First-principles data

ordered Hf₀.₅Zr₀.₅O₂ [Pc], W_Hf–N_O, polar orthorhombic phase, Hf and Zr in alternate (001) planes, charge 0, spin 1/2, on the O site with 2 Hf and 1 Zr at a mean 2.11 Å, about C1 symmetry, nucleus: W with 1 N at 1.77 Å and 5 O at 1.99 to 2.30 Å, part of the defect and with the most spin by PBEsol on HSE06 geometries (remark: transition-metal guests' couplings missed their lab check; the orbital term is left out, and may be large; the isotropic part lacks core polarization) => axial part b of the tungsten-183 hyperfine interaction (A∥ = a_iso + 2b) -33.2 MHz